DFT results

- monoclinic hafnium dioxide in P2$_1$/c, monoclinic, Mg$_\text{Hf}$–Vac$_\text{O}$ pair, O site with Hf coordination number 3 and average bond distance 2.08 Å, supercell moment 0 μB for charge 0, 1 μB for charge -1, metastable atomic arrangement for charge 0: r2SCAN (remark: the host also self-traps holes; such energies were too low in their lab check) E$_{em}$ for hole capture at q = -1 (vertical, if radiative) 2.45 eV
- α-cristobalite SiO$_2$(101) with a single-silanol density of 4.9 nm⁻², band of the O-H stretch of hydrogen-bonded OH bonded to Si (one mode per cell) at the reacting site before the step O-MoCl4* + N2H4 → O-MoCl3(NHNH2)* + HCl (earlier: MoCl5 binds at O-H and loses Cl as HCl), slab model with a cell area of 1.6 nm²: PBEsol (remark: not checked against measurements) IR intensity per cell with the field normal to the surface 81 km/mol